Calculated properties

[r2SCAN] barium orthotellurate [P-1, no. 2]: density = 6.31 g/cm3, energy above the lowest-energy combination of other phases = 8 meV/atom, cohesive energy = 5.03 eV/atom
[r2SCAN+rVV10] Hg3SbO2F6 [R-3m, no. 166]: charge-current spin polarization P_j (majority spin positive) = 0.00 %, root-mean-square Fermi speed ⟨v_F²⟩^(1/2) = 7.38 10⁵ m/s, ħω_p (minimum over directions) = 1.57 eV, resistivity–mean free path product = 41.6 10⁻¹⁶ Ω m², (ρλ)_min (best transport axis) = 30.5 10⁻¹⁶ Ω m², resistivity–mean free path product along the least favorable axis = 150.4 10⁻¹⁶ Ω m²
[r2SCAN] Mo3B4 [Immm, no. 71], spin-orbit: if heavy: logarithmic moment ω_log of the Eliashberg spectral function at the r2SCAN level, after any spin-orbit correction = 25.5 meV, clean-limit London penetration depth (r2SCAN, with any spin-orbit correction) = 44 nm, r2SCAN superconducting coherence length in the clean limit, including any spin-orbit correction = 33 nm, superconducting gap variation across the Fermi surface (r2SCAN, SOC-corrected where applicable) = 49 %, r2SCAN λ⟨ω²⟩ with spin-orbit correction where applied = 1064 meV²
[HSE06] monazite-type calcium sulphate [P2_1/c, no. 14]: calculated band-gap energy = 8.32 eV
[r2SCAN+rVV10] LiBiSe2 [Fd-3m, no. 227], (110) surface: surface energy per unit area = 0.49 J/m2
[r2SCAN] Li4ScTi3O8 [P-4m2, no. 115] (remark: the magnetic order is undecided): largest local moment = 0.07 μB, magnetization = 0.01 T, magnitude of the spin polarisation of the Fermi-level density of states = 14 %, energy gain of the FM state over the most stable alternative spin configuration = 0.0 meV per magnetic atom
[HSE06, with r2SCAN's spin-orbit correction and a shift set by hand] rock salt barium selenide, wavelength: 355, thickness: 2000, diameter: 80, bias: 5, gap: HSE06, bands: semilocal, shift: 0.61 (remark: with an input set by hand): calculated photodiode band gap = 3.28 eV
[r2SCAN+rVV10, with independent particles] IrTe3 [Pca2_1, no. 29], gap: HSE06, wavelength: 365, period: 100, width: 30, height: 150: Re(ñ) of the film at 365 nm = 3.48, film k at 365 nm = 2.87